Calculations on Zr2Pd2Au (Cmcm, No. 63) with r2SCAN meta-GGA yield an interband ε2 (3 eV) of 12 and an interband ε2 (5 eV) of 12.

Calculations on Bi6MoO12 (R-3, No. 148) with GW (G0W0 from r²SCAN) yield a theoretical least direct gap of 3.15 eV, a quasiparticle weight at valence top of 0.75, a quasiparticle weight at conduction bottom of 0.75, a theoretical band gap with spin-orbit coupling of 2.67 eV and a theoretical least direct gap with spin-orbit coupling of 3.04 eV.

Calculations on Ag4Zn3Al (I4/mmm, No. 139) with r2SCAN meta-GGA yield a mean Bader basin volume (Ag) of 18.4 Å³, a mean Bader basin volume (Zn) of 13.5 Å³ and a mean Bader basin volume (Al) of 11.0 Å³.

With r²SCAN+U, we obtain for Tl2NiIrO6 (C2/m, No. 12) a sizes of spin moments (with spin-orbit coupling, Ni) of 1.69 μB and a sizes of spin moments (with spin-orbit coupling, Ir) of 0.36 μB.

With r²SCAN+rVV10, we obtain for C13H11NO3S (P-1) a nearest neighbours (H–N) of 1.02 Å, a nearest neighbours (C–H) of 1.08 Å, a nearest neighbours (C–O) of 1.22 Å, a nearest neighbours (C–C) of 1.39 Å and a nearest neighbours (O–S) of 1.43 Å.

Calculations on TlAlMo2O8 (P-3m1) with r2SCAN meta-GGA yield an electron density of states mass of 13 m_e, an effective density of conduction states at 300 K of 1.1e+21 per cm³, a distance to the next conduction band of 0.00 eV, a hole mass of 3.1 m_e, a hole density of states mass of 6.0 m_e and an effective density of valence states at 300 K of 3.7e+20 per cm³.

Calculations on CoNiPt6 (P4/mmm) with r2SCAN meta-GGA yield a permittivity at 633 nm (ε1) of -16 and a permittivity at 633 nm (ε2) of 27.

With r2SCAN meta-GGA, we obtain for LaIr2Ge2 (P4/nmm, No. 129) a field gradient Vzz (La) of 4.06 ×10²¹ V/m², a field gradient's asymmetry (La) of 0.00, a quadrupole coupling size (La) of 20.2 MHz and a highest NQR line (La) of 4.33 MHz.

Calculations on Ti2Rh2Zn3 (C2/m, No. 12) with r2SCAN meta-GGA yield a shear modulus of 52.4 GPa, a Young's modulus of 139 GPa, a Poisson ratio of 0.33, a density of 8.01 g/cm³, a hydrostatic bulk modulus of 125 GPa and a universal anisotropy index of 1.3.

Calculations on Sc3Cu6Ga5 (Immm, No. 71) with r2SCAN meta-GGA yield an interband ε2 (0.5 eV) of 87, an interband ε2 (0.75 eV) of 51, an interband ε2 (1 eV) of 40, an interband ε2 (1.25 eV) of 29, an interband ε2 (1.5 eV) of 23 and an interband ε2 (2 eV) of 14.

Calculations on Rb2MgPu2S6 (C2/m, No. 12) with r²SCAN+rVV10 yield a volume of 28.3 Å³/atom.

With r²SCAN+rVV10, we obtain for BaMg2As2 (I4/mmm) a gap slope with pressure of -40.1 meV/GPa, a theoretical gap slope with log volume of 1.84 eV, a theoretical least direct gap slope with log volume of 2.30 eV and a hydrostatic bulk modulus of 45.9 GPa.